formula & case & method & remark & result \\
\hline
gaseous Ru(C2H4)(CO)2 & name: dicarbonyl(ethylene)ruthenium & B2GP-PLYP-D3(BJ)//ωB97X-D3(BJ) & not checked against measurements & first vertical ionization energy 8.53 eV; adiabatic ionization energy 7.54 eV; adiabatic electron affinity (EA_a) 1.51 eV; vertical photodetachment energy of the anion 3.04 eV \\
gaseous RuF2(NH2) & name: amidodifluororuthenium & r2SCAN-D4//ωB97X-D3(BJ) & not checked against measurements; a ground state's spin is unsure & first vertical ionization energy 8.67 eV; adiabatic ionization energy 8.45 eV; EA (vertical) 1.19 eV; adiabatic electron affinity (EA_a) 1.95 eV \\
gaseous V(CF3)Cl3 & name: trichloro(trifluoromethyl)vanadium & ωB97M-V//ωB97X-D3(BJ) & not checked against measurements & first vertical ionization energy 9.87 eV; adiabatic ionization energy 9.56 eV; EA (vertical) 3.71 eV; adiabatic electron affinity (EA_a) 4.30 eV; vertical photodetachment energy of the anion 4.79 eV \\
gaseous TeBr & name: tellurium monobromide & PBE0-D3(BJ)//ωB97X-D3(BJ) & not checked against measurements & first vertical ionization energy 8.68 eV; adiabatic ionization energy 8.65 eV; EA (vertical) 2.15 eV; adiabatic electron affinity (EA_a) 2.28 eV; vertical photodetachment energy of the anion 2.32 eV \\
gaseous Ru(PF3)3 & name: tris(trifluorophosphine)ruthenium & B2GP-PLYP-D3(BJ)//ωB97X-D3(BJ) & not checked against measurements; a ground state's spin is unsure & first vertical ionization energy 8.80 eV; adiabatic ionization energy 7.66 eV; EA (vertical) 2.06 eV; adiabatic electron affinity (EA_a) 2.65 eV \\
gaseous H3PO3 & name: phosphonic acid & ωB97M-V//ωB97X-D3(BJ) & - & first vertical ionization energy 11.48 eV \\
gaseous Cu(acac)(N2) & name: (acetylacetonato)(dinitrogen)copper & PBE0-D3(BJ)//ωB97X-D3(BJ) & not checked against measurements; an electronic state is unsure & first vertical ionization energy 7.84 eV \\
gaseous [AlI3]2 & name: aluminium triiodide dimer & B2GP-PLYP-D3(BJ)//ωB97X-D3(BJ) & - & first vertical ionization energy 9.03 eV \\
gaseous InCl3(thf) & name: trichloro(tetrahydrofuran)indium & ωB97M-V//ωB97X-D3(BJ) & not checked against measurements & first vertical ionization energy 11.02 eV; adiabatic ionization energy 9.95 eV; EA (vertical) 0.04 eV; adiabatic electron affinity (optimised anion fragmented but still loosely held together) 1.53 eV; VDE of the anionic complex of weakly interacting fragments 3.67 eV \\
gaseous Ta(NtBu)(NH2) & name: amido(tert-butylimido)tantalum & r2SCAN-D4//ωB97X-D3(BJ) & not checked against measurements & first vertical ionization energy 6.20 eV; adiabatic ionization energy 6.11 eV; EA (vertical) 0.52 eV; adiabatic electron affinity (EA_a) 0.72 eV; vertical photodetachment energy of the anion 1.13 eV \\
gaseous PbOCl2 & name: dichlorooxolead & ωB97M-V//ωB97X-D3(BJ) & not checked against measurements & first vertical ionization energy 10.22 eV; adiabatic ionization energy 9.83 eV; EA (vertical) 2.50 eV; adiabatic electron affinity (EA_a) 4.08 eV \\
gaseous Bi(OH)2 & name: dihydroxobismuth & CCSD(T)//ωB97X-D3(BJ) & not checked against measurements & first vertical ionization energy 7.80 eV; adiabatic ionization energy 7.46 eV; EA (vertical) 1.06 eV; adiabatic electron affinity (EA_a) 1.37 eV; vertical photodetachment energy of the anion 1.49 eV \\
gaseous SnF2Br2 & name: dibromodifluorotin & r2SCAN-D4//ωB97X-D3(BJ) & not checked against measurements & first vertical ionization energy 11.13 eV; adiabatic ionization energy 10.90 eV; EA (vertical) 1.51 eV; adiabatic electron affinity (EA_a) 2.77 eV; vertical photodetachment energy of the anion 3.71 eV \\
gaseous FeCp & name: (cyclopentadienyl)iron & ωB97M-V//ωB97X-D3(BJ) & a ground state's spin is unsure & first vertical ionization energy 6.65 eV; adiabatic ionization energy 6.49 eV \\
gaseous SiF3(OSiMe3) & name: trifluoro(trimethylsiloxy)silane & B2GP-PLYP-D3(BJ)//ωB97X-D3(BJ) & not checked against measurements & first vertical ionization energy 10.88 eV; adiabatic ionization energy 9.73 eV \\
gaseous GeMe3Et & name: ethyltrimethylgermane & ωB97M-V//ωB97X-D3(BJ) & not checked against measurements & first vertical ionization energy 9.61 eV; adiabatic ionization energy 8.50 eV \\